Computed values

TePI in P3m1
functional: vdW-DF3-opt1
volume per atom: 29.1 Å³ per atom

Sn3CSi2 in Imm2
functional: r²SCAN+rVV10
volume per atom: 23.6 Å³ per atom